DFT results

RhPt2Cu4Ni [I4/mmm]
functional: HISS
remark: doubtful: it includes the strain energy of another functional's geometry
energy of mixing ΔE_mix (reference states: RhPt2Cu5 and RhPt2Ni5, both in space group I4/mmm): 132.8 meV atom⁻¹